Computed values

* MgSc2Hf (Cmmm, No. 65): vdW-DF-C09 electronic DOS in a window of about ±0.4 eV centered on the Fermi energy 1.062 states/eV per atom
* Fe5Rh (C2/m, No. 12): PBEsol+DMFT computed E_g 0.00 eV